{"formula": "CuAgTl2Sn4P8", "sg": "C2", "xc": "LAK", "remark": "doubtful: it includes the strain energy of another functional's geometry", "formation energy [eV per atom]": 0.02}
{"formula": "SnSi3", "sg": "Fmm2", "xc": "DFT (PBE)", "remark": "doubtful: it includes the strain energy of another functional's geometry", "formation energy [eV per atom]": 0.21}
{"formula": "InGa5AsP2Sb3", "sg": "Cm", "xc": "WC", "formation energy [eV per atom]": -0.19}
{"formula": "Bi2Sb4Se2Te7", "sg": "C2/m", "xc": "PET-OMat-S+D3(BJ) (machine-learned potential)", "formation energy [eV per atom]": -0.20}